Computed values

HSE06 (relaxed in HSE06) gives interstitial H in amorphous In2O3 (in cells of 150 atoms) (150-atom cell, configuration 6, Fermi energy at the conduction band edge, ½H2 reference) (remark: a learned potential made the glass; not checked against measurements) a defect formation energy at the lowest-energy site, q = +1 of -1.77 eV, a defect formation energy at the lowest-energy site (q = -1, only the hydride counted for q = -1) of 0.90 eV and a defect formation energy at the lowest-energy site (q = -1, OH beside two trapped electrons) of 0.03 eV. PW6B95-D3(BJ)//ωB97X-D3(BJ) gives the reactant complex (RC) of the protolysis Ta(CH3)3Cl2(g) + HCOOH(g) → Ta(HCOO)(CH3)3Cl(g) + HCl(g) (singlet spin state) (remark: not checked against measurements) a H(298 K) − ΣH(free reactants, 298 K) of -32.5 kJ mol⁻¹. HSE06 gives the molecular O2 interstitial defect in low-density a-InGaZnO4 (4.75 g/cc) (remark: a learned potential made the glass; not checked against measurements, and a related check on crystals missed) a site-to-site standard deviation of the effective correlation energy U at void-adjacent sites of 0.29 eV. r²SCAN with a full core hole predicts that the O atom (of those within 4 Å) whose 1s level changes most at an O vacancy (charge +2) in amorphous 2:1:3 indium-gallium-zinc oxide (remark: such values missed their lab check; a learned potential made the glass; some sites include a lasting rearrangement of the glass) has an O K-edge onset (σ = 0.25 Mb, 1 eV broadening, calibrated to expt. ZnO peak, avg. of 30 sites) of 531.68 eV, an O K-edge onset (σ = 0.25 Mb, 1 eV broadening, calibrated to expt. ZnO peak, min. of 30 sites) of 530.97 eV, an upper end of the range of oxygen K-edge onsets across 30 sites (defined at 0.25 Mb, 1 eV spectral broadening, energy axis calibrated with the measured ZnO peak) of 532.76 eV, a spread (1 s.d.) of the X-ray absorption onset at the oxygen K edge among 30 sites of 0.43 eV, an onset energy of oxygen K-shell absorption (0.25 Mb crossing, 1 eV spectral broadening, calibrated with the measured ZnO peak, average of the 3 atoms with bonds to 3 In and 1 Zn) of 531.56 eV and a photon energy at which the O K-edge absorption cross-section rises to 0.25 Mb (mean of the 5 sites where the absorber is bonded to 1 In, 1 Ga and 2 Zn, 1 eV broadening, calibrated on the experimental ZnO peak) of 531.79 eV. r²SCAN+rVV10 gives wurtzite ZnS with Mg on 33.3% of the cation sites (stress-free, one quasi-random Zn32Mg16S48 cell) a mean basal-plane Born effective charge of Zn (⊥ c) of 1.92 e, an average cc component of the Born effective charge tensor of Zn of 2.00 e, a mean basal-plane Born effective charge of Mg (⊥ c) of 1.92 e, an average cc component of the Born effective charge tensor of Mg of 2.02 e, a mean basal-plane Born effective charge of S (⊥ c) of -1.92 e and an average cc component of the Born effective charge tensor of S of -2.00 e. HSE06 gives O-deficient site (V_O) with added Se close to the a-SiO2/a-InGaZnO4 interface (d_int = 1.3 Å (in a-InGaZnO4, from interface #1)) (remark: one site in one model; the passivant doesn't stay bonded at the defect) a net spin magnetic moment in charge state +6 of 0.00 Bohr magnetons, a nearest-neighbour distance of the Se atom (Se–O), q = +6 of 1.683 Å and a net atomic charge on the Se atom from IAO population analysis, charge state +6 of 1.72 e. r²SCAN predicts that argon at the Σ13 (510)[001] symmetric tilt boundary of body-centered cubic Mo (most stable interstitial site that displaces no host atom, one solute atom per 0.76 nm²) (remark: this method missed its lab check) has an impurity segregation energy with respect to the substitutional position in bulk Mo (negative = attractive) of -1.82 eV. r²SCAN predicts that an O atom (bonded to 1 In, 2 Ga and 1 Zn at 1.87 to 2.31 Å) in amorphous 2:3:1 indium-gallium-zinc oxide (quenched structure 5, no defects) (remark: such values missed their lab check; a learned potential made the glass) has a ¹⁷O quadrupolar coupling constant C_Q of 2.92 MHz and an asymmetry parameter η of the electric field gradient tensor of 0.12.